DFT results

Task: estimate the GFN1-xTB (tight binding) result for GeSi5C6 (P-4m2).
Answer: atomic volume 11.4 Å³ per atom

Task: estimate the PET-OMAD-S (machine-learned potential) result for cubic Hf4BP3 (Pm-3m).
Answer: atomic volume 16.5 Å³ per atom

Q: What does PET-OMAD-S (machine-learned potential) give for orthorhombic Al4NP2Sb (Ima2)?
A: The atomic volume is 19.2 Å³ per atom.

Q: What does r2SCAN+D3(BJ) give for monoclinic RuO4 (C2/c) (+1.5% [100] uniaxial strain)?
A: The atomic volume is 14.7 Å³ per atom.